DFT results

At the r2SCAN molecular dynamics level, the recoil ejection of Si(OH)2 from the surface of α-quartz SiO2(0001) with 9.7 geminal silanols per nm² (kick along the outward normal to the group Si(OH)2 as a whole, which has 2 Si-O bonds to the surface and whose Si lies 1.00 Å below the highest atom, 1.44 nm² cell at 0 K, one trajectory after a recoil of 17.04 eV) (remark: may be off, as the trajectory didn't conserve energy well) shows a force pulling the Si(OH)2 back (at 7.45 fs) of 8.29 eV/Å, a force pulling the Si(OH)2 back (at 16.48 fs) of 9.38 eV/Å, a force pulling the Si(OH)2 back (at 26.6 fs) of 8.92 eV/Å, a force pulling the Si(OH)2 back (at 42.45 fs) of 4.21 eV/Å, a force pulling the Si(OH)2 back (at 72.28 fs) of 1.07 eV/Å and a force pulling the Si(OH)2 back (at 119.58 fs) of 2.04 eV/Å.
At the RPBE level, the Σ5 (210)[001] symmetric tilt grain boundary in bcc Mo (remark: not checked against measurements) shows a work of separation of 3.96 J/m².
At the PBEsol level, the band of the bend of OH bonded to two Hf (the 4th highest in wavenumber of 5 such; 2 modes per cell) on amorphous HfO2 with 6.7 OH/nm² (lateral cell size 1.2 nm²) (remark: not checked against measurements; one small patch, and a learned potential made the glass) shows an infrared intensity (per cell, field normal to the surface) of 53 km/mol.
According to r2SCAN+rVV10, rutile TiO2 with 2 Al for Ti and 1 O vacancy in 16 formula units (lowest arrangement found, (101) film clamped to the lattice of MoO2, space group P1, the ideal rutile cell's axes) (remark: not checked against measurements; the rutile cell can't hold a distortion that may lower it; for one orientation of the dopants; undoped rutile TiO2 comes out much too soft; includes local shifts around the defects) has a mean polar displacement of Ti along a of 0.007 Å, a mean polar displacement of Ti along b of 0.013 Å and a mean polar displacement of Ti along c of 0.045 Å.
According to r²SCAN, an O atom (bonded to 3 Ga at 1.87 to 1.92 Å) in amorphous form of Ga2O3 (quenched sample no. 3, free of defects) (remark: such values missed their lab check; a learned potential made the glass) has a quadrupole coupling C_Q of ¹⁷O of 4.28 MHz and a field-gradient asymmetry η of 0.50.
At the r²SCAN level, interstitial Al in amorphous Nb2O5 (charge state +3, averaged over cells) (remark: a learned potential made the glass) shows a Bader charge of Al (at the transition state of migration) of 2.58 e, a net spin moment (at the transition state of migration) of 0 μB, a distance from Al to its nearest atom (at the transition state of migration) of 1.76 Å and a strain energy of the glass (at the transition state of migration) of 5.04 eV.
At the r2SCAN with half a core hole level, an O atom (neighbours Ga at 1.83 Å (which has 4 O), In at 2.05 Å (5 O), In at 2.18 Å (6 O)) in amorphous InGaZnO4 of low density (5.24 g/cm³) (defect-free, quenched sample 4, 1 eV broadening, energy scale calibrated to ZnO's measured peak) (remark: not checked against measurements; a learned potential made the glass) shows a peak cross-section of the O K-edge absorption (1st of 3 peaks) of 1.07 Mb, a peak cross-section of the O K-edge absorption (2nd of 3 peaks) of 1.09 Mb and a peak cross-section of the O K-edge absorption (3rd of 3 peaks) of 0.40 Mb.
According to ωB97M-V//PBE0-D3(BJ), the gas-phase reaction Si(OEt)4 → SiH(OEt)3 + MeCHO (remark: not checked against measurements) has a reaction enthalpy at 298 K of 185.9 kJ/mol, a Gibbs energy of reaction at 298 K and 1 bar of 126 kJ/mol, a Gibbs energy of reaction at 500 K and 1 bar of 83 kJ/mol and a Gibbs energy of reaction at 700 K and 1 bar of 41 kJ/mol.
According to r²SCAN, near-interfacial oxygen vacancy in the HfO2/Si(001) system (5.2 Å into amorphous HfO2 from interface 2, the lower (001) face of Si against HfO2, site bonded to 3 Hf) (remark: one site in one model; shallow levels aren't counted; the defect moves or rebonds away from this site; a nearby site is lower; a lower structure may be missing) has a stable charge across the gap of Si of 2 e.
At the r2SCAN+rVV10 level, the reaction MoOF4 → MoOF3* + F* on clean Ru(0001) surface (lateral cell area: 1.01 nm²) (remark: this method missed its lab check on barriers; a higher saddle may lie on the way; the adsorbed molecule has a nearly broken bond) shows an activation barrier (from the adsorbed state) of 0.20 eV.
At the RPBE on r2SCAN+rVV10 geometries level, one Co atom on free-standing monolayer 1H-MoTe2 with two Te vacancies, one in each face and as close as they can be (remark: not checked against measurements; assumes that the spin changes freely; leaving the opening costs more) shows a barrier to pass through the sheet from where it lands of 0.24 eV.
According to r²SCAN, Al on Zn's site with added H near the interface of amorphous HfO2 on amorphous InGaZn4O7 (0.1 Å into the amorphous InGaZn4O7 from interface 1) (remark: one site in one model; not checked against measurements) has a binding energy (positive if bound) relative to a free H atom (Fermi level at the VBM of amorphous InGaZn4O7) of 4.44 eV, a binding energy (positive if bound) relative to a free H atom (Fermi level at mid-gap of amorphous InGaZn4O7) of 3.78 eV and a binding energy (positive if bound) relative to a free H atom (Fermi level at the CBM of amorphous InGaZn4O7) of 3.12 eV.
According to ωB97X-D3(BJ), gaseous IrOBr4 (name: tetrabromooxoiridium) has a Ir-O distance of 1.677 Å, a shortest Ir-Br distance (center to ligand) of 2.337 Å, a longest Ir-Br distance (center to ligand) of 2.444 Å, a smallest Br-Ir-Br angle of 88 degrees, a largest Br-Ir-Br angle of 169 degrees and a smallest Br-Ir-O angle of 95 degrees.
According to RPBE//rev-vdW-DF2, the reaction MoO2(NH)Br* → MoO2Br* + NH* on Mo/N-terminated β-Mo2N(001) (remark: this method puts whole depositions too far uphill; the program warned about an electronic state) has a reaction energy (each species adsorbed separately) of 0.11 eV.
According to r2SCAN-D4//ωB97X-D3(BJ), the gas-phase ligand exchange Rh(acac)(cod) + AlH3 → RhH(cod) + AlH2(acac) (acac: acetylacetonate, cod: 1,5-cyclooctadiene) (remark: not checked against measurements; a lower saddle may exist) has a transition-state enthalpy at 298 K (relative to the separated reactants, singlet path, step 2 of 2) of -127.1 kJ/mol.
According to rev-vdW-DF2, AlI3 adsorbed on Al-terminated Al3Ta(110) has a shortest bond from adsorbate Al to surface Ta of 2.68 Å, a shortest bond from adsorbate Al to surface Al of 2.93 Å, a shortest bond from adsorbate I to surface Al of 2.92 Å and a longest Al-I bond length within the adsorbate of 2.74 Å.
At the LAK + Landauer transport level, substitutional Mg on the Mo site at the (112)[1-10] symmetric tilt grain boundary of C11b MoSi2 (GB solute coverage = 4.89 atoms nm⁻²) (remark: the same calculation in r2SCAN missed its lab check on pure metals' clean boundaries; may not be converged; sensitive to the cell, as the crystal has few channels) shows a specific resistance added to the clean boundary's of -6.9 fΩ m², a specific resistance of 9.47 fΩ m², a mean electron reflection probability of 52.4 % and a Landauer conductance per area of 0.05539 ×10¹⁵ S/m².
At the RPBE//r2SCAN+rVV10 level, the removal of one surface atom as TiF4(g) on rearranged form of fluorinated rutile TiO2(110), with terminal F and bridging F, after replacing 3.5 O per nm² by 2 F each (1.15 nm² cell) (remark: not checked against measurements; a rebuilt layer, which a real surface needn't reach; an upper bound; sensitive to the slab's thickness) shows a removal energy (at the easiest site found, with any ligands taken from the surface) of -0.13 eV.
At the r2SCAN with HSE06 band edges level, Ir incorporated on the Zr sublattice in t-zirconia (remark: such peaks were too low in GaN) shows an emission peak if radiative (hole capture at charge -1) of 2.56 eV.
At the scalar-relativistic LDA level, the Ca–Ga pair (neutral atoms, isolated) (lowest-lying state found, classical elastic scattering, repulsive part of the interaction, vs. relative kinetic energy) (remark: not checked against measurements) shows a momentum-transfer cross section (at 100 eV) of 3.63 Å², a momentum-transfer cross section (at 300 eV) of 2.10 Å², a momentum-transfer cross section (at 1000 eV) of 1.06 Å² and a momentum-transfer cross section (at 3000 eV) of 0.530 Å².
At the r²SCAN level, ZrTi2Ga4 in I4/mmm (r2SCAN structure) shows a product ρλ of resistivity and mean free path (constant mean free path, along a) of 18.3 ×10⁻¹⁶ Ω m², a product ρλ of resistivity and mean free path (constant mean free path, along c) of 8.76 ×10⁻¹⁶ Ω m² and a product ρλ of resistivity and mean free path (constant mean free path, from the conductivity's mean over directions) of 13.4 ×10⁻¹⁶ Ω m².
At the ωB97M-V//r2SCAN+rVV10 level, the etch step (*Ge)(*Si)SiF2 + F2(g) → (*Si)SiF3 + *GeF (F2 breaking the Si-Ge back bond; once the site has reacted with 1 F2; Ge in place of one of the site's Si neighbours) on (2×1)-reconstructed Si(100) carrying one F on every dimer atom (lateral cell area of 1.18 nm²) (remark: not checked against measurements) shows a reaction energy (from the separated reactants to the product, at the best site found) of -7.32 eV.
According to harmonic transition-state theory on rev-vdW-DF2, CH3CH2CH2* → CH3CHCH2* + H* on N/Ti-terminated TiN(100) (remark: this method missed its lab check on barriers) has a log10 of the forward rate constant in s⁻¹ (200 °C) of 3.0, a log10 of the forward rate constant in s⁻¹ (300 °C) of 4.8, a log10 of the forward rate constant in s⁻¹ (400 °C) of 6.0 and a log10 of the backward rate constant in s⁻¹ (300 °C, per site at unit coverages) of 9.3.
According to LDA, polar orthorhombic HfO2 (space group 29) with cation-site La at 6.25% and compensating O vacancies on 1.56% of the O sublattice ((001) layer strained biaxially by +2%, random alloy modelled by a single Hf30La2O63 SQS, no domain walls, long axis as 1 and polarization direction as 3, fluorite taken as the nonpolar reference) (remark: not checked against measurements) has an elastic constant C44 of 86 GPa, an elastic constant C55 of 72 GPa and an elastic constant C66 of 104 GPa.